DFT results

| compound | space group | method | remark | energy relative to the Pmn21 order [meV/atom] |
|---|---|---|---|---|
| orthorhombic copper(I) tetrathiophosphate | #26 | PBE+D3 | doubtful: it includes the strain energy of another functional's geometry | 131.9 |